Calculated properties

| formula | space group | case | functional | result |
|---|---|---|---|---|
| rhombohedral LuScB₂O₆ | R3̄ | -0.5% uniaxial strain along [0001] | HSE06 | computed minimum direct band gap 6.597 eV; strain energy per atom 0.120 meV atom⁻¹; σ (uniaxial, tension positive) -0.710 GPa |
| rhombohedral KIrS₂ | R3m | +1.5% uniaxial strain along [0001] | SCAN | computed minimum direct band gap 1.664 eV |